Computed values

CuCdHgAlSe₄ (space group #82)
functional: MACE-MPA-0 (machine-learned potential)
elastic tensor component C44: 26.09 GPa
maximum phonon frequency at Γ (simulation cell): 320.5 cm-1
ΔH_mix relative to CuHg₂AlSe₄ (I4̄) and CuCd₂AlSe₄ (I4̄): 0.020 meV/atom
νH: 0.340
longitudinal sound speed in the polycrystalline material: 3.546 km/s
transverse sound velocity vt of the polycrystalline aggregate: 1.748 km/s

RbTlZn₂Sb₂ (space group #164)
functional: MACE-MPA-0 (machine-learned potential)
elastic tensor component C44: 12.53 GPa
νH: 0.269
longitudinal sound speed in the polycrystalline material: 2.936 km/s
transverse sound velocity vt of the polycrystalline aggregate: 1.651 km/s
Debye temperature from elastic constants: 171.0 K

La₄Bi₃Te (space group #139)
functional: MACE-MPA-0 (machine-learned potential)
elastic tensor component C44: 17.98 GPa
νH: 0.261

KLiSe (space group #129)
functional: r2SCAN
elastic tensor component C44: 13.27 GPa
νH: 0.246
longitudinal sound speed in the polycrystalline material: 4.139 km/s
transverse sound velocity vt of the polycrystalline aggregate: 2.401 km/s
Debye temperature from elastic constants: 273.7 K